GePb2Si2C4Sn (space group P1), +0.5% strain applied along the [001] axis | HSE | theoretical lowest direct band-gap energy E_dir: 1.271 eV | strain energy: 0.289 meV per atom | uniaxial stress σ (positive in tension): 1.152 GPa
RbY2TlSe4 (space group P-6m2) | r²SCAN | low-frequency dielectric constant: 14.0